Computed values

GGA-PBEsol gives IrO2 [P42/mnm] a density of 11.81 g/cm³, an energy above competing phases of -191 meV/atom and a states at Fermi level of 0.46 per eV per atom. Measurements on it find a density of 11.7 g/cm³ (tetragonal, 298 K).
r2SCAN+U gives InVO3 [P63mc] a density of 5.97 g/cm³ and an energy above competing phases of 90 meV/atom.
r²SCAN predicts that TiAl3O6 [R32, rhombohedral] has a density of 4.15 g/cm³, an energy above competing phases of 64 meV/atom and a cohesive energy of 6.46 eV/atom.
r²SCAN gives Sc2CaSi2 [I4/mmm, tetragonal] a density of 2.73 g/cm³, an energy above competing phases of 200 meV/atom, a cohesive energy of 4.44 eV/atom and a states at Fermi level of 0.63 per eV per atom.
r²SCAN predicts that Nb3Mn3AlSi2 [P-62m] has a density of 6.46 g/cm³, an energy above competing phases of 56 meV/atom, a cohesive energy of 5.11 eV/atom and a states at Fermi level of 0.48 per eV per atom.
GGA-PBEsol gives CrFeB2 [Pmc21] a density of 6.71 g/cm³, an energy above competing phases of 47 meV/atom and a states at Fermi level of 0.71 per eV per atom.
r²SCAN predicts that CoFe7Hf4 [P-3m1, trigonal] has a density of 11.14 g/cm³, an energy above competing phases of 18 meV/atom, a cohesive energy of 5.49 eV/atom and a states at Fermi level of 0.55 per eV per atom.
r2SCAN+rVV10 gives Sn3O2 [P21] a density of 6.16 g/cm³, a cohesive energy of 4.32 eV/atom and a states at Fermi level of 0.007 per eV per atom.